compound & case & functional & remark & result \\
\hline
bare monoclinic HfO2(-111) & N atom (bonded to 2 C and Sn; one of 2 alike) of intact adsorbed Sn(NMe2)4, coverage 0.76 per nm² & PBEsol ΔSCF on r2SCAN+rVV10 geometries & not checked against measurements & N 1s binding energy shift with respect to N bound to 2 C and one Sn in gas-phase TDMASn -0.93 eV \\
α-cristobalite SiO2(101) slab bearing 4.9 single silanols (≡Si-OH) per square nanometer of surface & band of the O-H stretch of weakly hydrogen-bonded OH bonded to Si (the lower in wavenumber of 2 such; one mode per cell) at the reacting site after the step Sn-O-H* + HfCl4 → Sn-O-HfCl3* + HCl (earlier: SnCl4 binds at O-H and loses Cl as HCl, then H2O replaces the grafted group's Cl with OH, releasing HCl (three times)), cell area 1.6 nm² & r2SCAN+rVV10 & not checked against measurements; the product may have lower forms & surface-normal component of the infrared intensity per cell 180 km/mol \\